{"formula": "Pt5Ag", "sg": "P4/mmm", "case": "+0.8% biaxial strain in the (100) plane", "xc": "MACE-MPA-0 (machine-learned potential)", "energy relative to the unstrained cell [meV/atom]": 1.984, "mean in-plane stress, positive in tension [GPa]": 2.477}
{"formula": "MoCr₂C", "sg": "Cmcm, #63", "case": "+1.5% uniaxial deformation along [100], cell otherwise fixed", "xc": "PET-OMat-S (machine-learned potential)", "energy relative to the unstrained cell [meV/atom]": 3.348, "uniaxial stress, positive in tension [GPa]": 6.657}
{"formula": "Y2TaNbSn2", "sg": "P-4m2", "case": "+4.5% shear strain between [110] and [001]", "xc": "PET-MAD-S 1.6 (machine-learned potential)", "energy relative to the unstrained cell [meV/atom]": 6.435, "shear stress [GPa]": 1.940}
{"formula": "PtCu₃", "sg": "P4/nmm, #129", "case": "-1.2% (001) biaxial strain", "xc": "MEAM (force field)", "energy relative to the unstrained cell [meV/atom]": 2.054, "mean in-plane stress, positive in tension [GPa]": -2.192}
{"formula": "Co₅Pd₂Ni₅", "sg": "C2/m, #12", "case": "-2% (010) biaxial strain", "xc": "PET-OMat-S (machine-learned potential)", "energy relative to the unstrained cell [meV/atom]": 7.444, "mean in-plane stress, positive in tension [GPa]": -5.374}
{"formula": "BaSrZr2As4O16", "sg": "C2/m", "case": "+2.4% shear strain between [010] and [001]", "xc": "PET-OMat-S (machine-learned potential)", "energy relative to the unstrained cell [meV/atom]": 0.896, "shear stress [GPa]": 0.715}
{"formula": "MgAg₂SnSe₄", "sg": "I4̄2m, #121", "case": "+0.75% (110) biaxial strain", "xc": "PET-OMAD-S (machine-learned potential)", "energy relative to the unstrained cell [meV/atom]": 0.716, "mean in-plane stress, positive in tension [GPa]": 0.554}
{"formula": "Ag₃LaGa₂O₆", "sg": "C2/m, #12", "case": "+1% uniaxial deformation along [100]", "xc": "GGA-PBEsol", "energy relative to the unstrained cell [meV/atom]": 0.595, "uniaxial stress, positive in tension [GPa]": 1.382}
{"formula": "SrAg₂SeTe", "sg": "P3m1, #156", "case": "+1.5% (101̄0) biaxial strain", "xc": "GGA-PBEsol", "energy relative to the unstrained cell [meV/atom]": 2.786, "mean in-plane stress, positive in tension [GPa]": 1.136}
{"formula": "Pt₆AgAu", "sg": "P4/mmm, #123", "case": "-1.5% (001) biaxial strain", "xc": "r²SCAN", "remark": "doubtful", "energy relative to the unstrained cell [meV/atom]": 5.184}
{"formula": "Mg2CdGeS4", "sg": "Cm", "case": "+2% biaxial strain in the (001) plane", "xc": "r2SCAN+rVV10", "energy relative to the unstrained cell [meV/atom]": 6.992, "mean in-plane stress, positive in tension [GPa]": 2.925}
{"formula": "TiSiGe", "sg": "Fdd2, #43", "case": "+3% uniaxial deformation along [100], cell otherwise fixed", "xc": "LDA", "remark": "doubtful", "energy relative to the unstrained cell [meV/atom]": 10.36}
{"formula": "zircon-type HfSiO₄", "case": "-0.5% (001) biaxial strain", "xc": "r2SCAN-L", "energy relative to the unstrained cell [meV/atom]": 0.910, "mean in-plane stress, positive in tension [GPa]": -2.162}
{"formula": "K₄WO₅", "sg": "I4, #79", "case": "+2% (110) biaxial strain", "xc": "GGA-PBEsol", "energy relative to the unstrained cell [meV/atom]": 1.107, "mean in-plane stress, positive in tension [GPa]": 0.597}
{"formula": "ZrTiZnGa", "sg": "I4̄m2, #119", "case": "ε_biax = -3.6% in the (001) plane, all other strains zero", "xc": "PET-OMat-S (machine-learned potential)", "energy relative to the unstrained cell [meV/atom]": 33.73, "mean in-plane stress, positive in tension [GPa]": -9.393}
{"formula": "RbSeO₂F", "sg": "P2₁/m, #11", "case": "-1.6% (001) biaxial strain", "xc": "MACE-MPA-0 (machine-learned potential)", "energy relative to the unstrained cell [meV/atom]": 1.494, "mean in-plane stress, positive in tension [GPa]": -0.693}